Simulation summary

At the r2SCAN level, Pd (Fm-3m) (in tension along [111], other stresses relaxed) (remark: a lower, probably false magnetic state was set aside) shows a tensile modulus at low strain of 162 GPa.